{"compound": "4H-silicon carbide", "space_group": "No. 186", "system": "Ru interstitial defect, M_tot = 0 μ_B at q = 0, M_tot = 1 μ_B at q = -1", "method": "r²SCAN + one-dimensional multiphonon theory with HSE06 coupling", "remark": "one charge is never the lowest (negative U); other routes probably dominate; such values missed their lab check badly, and real capture can be far faster", "hole capture cross-section σp at 300 K via direct multiphonon emission, defect charge q = -1 before capture [cm²]": 7e-22}
{"compound": "monoclinic HfO2", "space_group": "P21/c", "system": "Al on Hf's site next to a vacancy of O, on the O site with 3 Hf neighbours at a mean 2.08 Å, net spin 1 μB at charge 0 and 0 μB at charge -1, in a metastable form at charge -1", "method": "r²SCAN + one-dimensional multiphonon theory with HSE06 coupling", "remark": "such values missed their lab check badly, and real capture can be far faster", "electron capture cross-section σn at 300 K via direct multiphonon emission, defect charge q = 0 before capture [cm²]": 1.3e-15}